Simulation summary

## NH3/Ru(0001) precovered with cod at a density of 1.3 nm⁻², 1.59 nm² cell, cod: 1,5-cyclooctadiene
rev-vdW-DF2 results
shortest interfacial N–Ru bond, adsorbate N to surface Ru: 2.20 Å
r(N–H) within the adsorbate: 1.02 Å